Computed values

r2SCAN+rVV10 run on Bi2As4SeTe8 [Cm], in the unit cell of Bi2Sb4SeTe8 finished: calculated E_gap = 0.4 eV
RPBE run on Ba3Ti2SnO9 [Cmmm] finished: calculated E_gap = 2.2 eV
PET-OMAD-S (machine-learned potential) run on Y2Sc2AlN5 [I4/mmm] finished: volume per atom = 12 Å^3/atom
PBEsol run on anatase titanium dioxide finished: total (electronic + ionic) dielectric constant = 49 [expt.: static permittivity = 31 (anatase)]
PBEsol run on ordered AlP0.5As0.5 [P3m1], -2.4% strain along [0001], no Poisson relaxation finished: total (electronic + ionic) dielectric constant = 11
mBJ run on ordered AlP0.75As0.25 [P-4m2], ε_biax = +1.5% in the (001) plane finished: directional harmonic mean hole mass ⟨1/mh*⟩⁻¹ = 0.421 m_0
PBE run on V3CrSi3 [C2/m] finished: E_form = -0.3 eV per atom
PET-OMat-S (machine-learned potential) run on ordered Ta0.5Nb0.5C [P-6m2] finished: second-order elastic constant C44 = 53.18 GPa, ν_VRH = 0.335, aggregate compressional wave velocity VP = 6.177 km s⁻¹, polycrystalline transverse sound velocity = 3.080 km s⁻¹, Debye temperature from elastic constants = 453.5 K